compound, symmetry, case, theory, remark, computed electronic band gap [eV], observed
InAlAsSb, Pmm2, +2.4% uniaxial strain along [001], DFT (PBEsol), doubtful: the gap is so narrow that the bands may be crossed or inverted, 0.06, -
HfSiO4, C2, at 3 GPa, r2SCAN meta-GGA, -, 5.54, HfSiO4 (amorphous) at ambient pressure: band gap = 6.0 eV
GaBN2, P-62m, at 0.5 GPa, rev-vdW-DF2, -, 2.29, -
PtSSe, -, sheet, HSE03, -, 2.13, -
Sn3Si5, Cmm2, +2% uniaxial strain along [100], HSE06 hybrid DFT, -, 0.41, -
Co2ZnSn, P4/mmm, no spin, DFT (PBE), -, 0.00, -
MgSn5O6, Cm, at 3 GPa, HSE06@PBE, -, 0.85, -
ordered CdTe0.75Se0.25, P-43m, -0.5% biaxial strain in the (111) plane, HSE06 hybrid DFT, -, 1.05, -
wurtzite ZnS, P63mc, -, HSE06@PBE, -, 3.38, "band gap = 3.91 eV (2H, 2 K, gap at Gamma)"
TiV2WN4, Pmm2, -, DFT (PBE), -, 0.00, -
Zn5Se4Te, I-4m2, -, r2SCAN meta-GGA, -, 1.58, -
W3MoSe8, P-6m2, on the lattice of W3MoS8, rVV10, -, 0.61, -